DFT results

- cubic K3Sb in Fm-3m: PBEsol (remark: doubtful) hole mass (harmonic mean over directions) 0.440 m_e
- α-lithium aluminium oxide, -0.8% isotropic strain within the (11-20) plane: PBEsol (remark: doubtful) hole mass (harmonic mean over directions) 1.645 m_e
- fluorite-type barium difluoride, external pressure of 5 GPa: LAK (remark: doubtful) hole mass (harmonic mean over directions) 3.364 m_e
- tetragonal ordered Sc₀.₅In₀.₅N in P-4m2: PW91+SOC hole mass (harmonic mean over directions) 1.157 m_e
- GaAlSb2 in P-4m2: BLYP hole mass (harmonic mean over directions) 0.088 m_e
- CuAu-ordered Ga₀.₅Al₀.₅N in P-4m2: PBEsol hole mass (harmonic mean over directions) 0.511 m_e
- antifluorite dirubidium selenide in Fm-3m, +2.4% biaxial (001) strain at constant perpendicular cell length: PBEsol (remark: doubtful) hole mass (harmonic mean over directions) 2.471 m_e
- cubic ordered Rb₀.₇₅K₀.₂₅Cl in Pm-3m: PBE hole mass (harmonic mean over directions) 1.832 m_e, shear modulus (Hill average) 8.44 GPa, Young's modulus (Hill average) 21.48 GPa, highest zone-centre vibration of the computed cell 130.3 cm⁻¹, energy of mixing from KCl and RbCl in the Fm-3m structure 6.078 meV/atom, Poisson's ratio (Hill average) 0.273 [expt.: Rb0.75K0.25Cl (alloy, rock salt, Fm-3m): shear modulus 7.92 GPa (300 K, Hill average from single-crystal stiffnesses, resonance), Poisson's ratio 0.293 (300 K, Hill average from single-crystal stiffnesses, resonance)]
- tetragonal ordered In₀.₅Al₀.₅P in P-4m2, using the GaAlP₂ cell parameters: PBEsol hole mass (harmonic mean over directions) 0.278 m_e
- cubic perovskite CsHgF₃ in Pm-3m: PBEsol (remark: doubtful) hole mass (harmonic mean over directions) 0.828 m_e
- tetragonal MgZn₂SSe₂ in I-4m2: optB88-vdW hole mass (harmonic mean over directions) 0.374 m_e
- rhombohedral KYTe₂ in R-3m: PBEsol hole mass (harmonic mean over directions) 0.314 m_e, shear modulus (Hill average) 18.56 GPa, Young's modulus (Hill average) 46.27 GPa, elastic constant C11 59.35 GPa, elastic constant C12 16.12 GPa
- Ca3Sb2 in P-3m1: PBEsol hole mass (harmonic mean over directions) 0.263 m_e, shear modulus (Hill average) 16.59 GPa, Young's modulus (Hill average) 43.15 GPa, elastic constant C11 65.61 GPa, elastic constant C12 30.04 GPa
- trigonal MgCd₂Te₃ in P3m1: r²SCAN hole mass (harmonic mean over directions) 0.280 m_e
- cubic sodium monosulfide: mBJ (remark: doubtful) hole mass (harmonic mean over directions) 1.944 m_e
- orthorhombic cadmium(II) telluride in Cmc2₁: PBE hole mass (harmonic mean over directions) 0.171 m_e [expt.: CdTe (zincblende, F-43m): hole mass 0.63 m_e (300 K)]